Within r2SCAN+rVV10, the band of the antisymmetric Si-N stretch of NH bonded to two Si (2 modes per cell) at the reacting site before the step N-H* + MoF6 → N-MoF5* + HF on β-Si3N4(0001) with 6.0 NH2 and 6.0 NH per nm² (1.5 nm² cell) (remark: such values missed their lab check in r2SCAN+rVV10; other bonds also changed, which the equation doesn't show; less sure, as it couples to atoms that were held) is found to have a harmonic wavenumber (intensity-weighted mean) of 946 cm-1.